HSE06 run on an O vacancy near the interface of SiO2 on GaN(1-100), 0.7 Å into the amorphous SiO2 from interface 2, at a site bonded to 1 Ga + 1 Si (remark: one site in one model; shallow levels aren't counted) finished: q(EF = E_VBM), GaN = 2 e, stable charge state at the CBM of GaN = 0.00 e
HSE06 run on O vacancy with added H near the interface of Al2O3 on GaN(0001), GaN(0001)/a-Al₂O₃, Ga face, interface 1, distance 0.8 Å into a-Al₂O₃ (remark: one site in one model; shallow levels aren't counted; the passivant doesn't stay bonded at the defect; includes a wider rearrangement of the stack; its depth differs with its charge) finished: q(EF = E_VBM), GaN = 3 e, stable charge state at the CBM of GaN = 1 e
TASK run on interstitial H near the interface of pseudomorphic Al0.25Ga0.75N on GaN(0001), 2.7 Å into the GaN from interface 1, the Ga face, (0001), of GaN against Al0.25Ga0.75N, bonded to 1 N at charge +1, bonded to 3 Ga at charge -1 (remark: one site in one model; shallow levels aren't counted; its depth differs with its charge) finished: q(EF = E_VBM), GaN = 1 e, stable charge state at the CBM of GaN = -1 e
HISS run on Si dangling bond (backed by three N) with P in place of the Si near the interface of Si3N4 on the polar faces of GaN, GaN(0001̄)/a-Si₃N₄, N face, interface 2, distance 1.0 Å into a-Si₃N₄ (remark: one site in one model; shallow levels aren't counted; a nearby site is lower; a lower state of another sort isn't counted) finished: q(EF = E_VBM), GaN = 2 e, stable charge state at the CBM of GaN = -1 e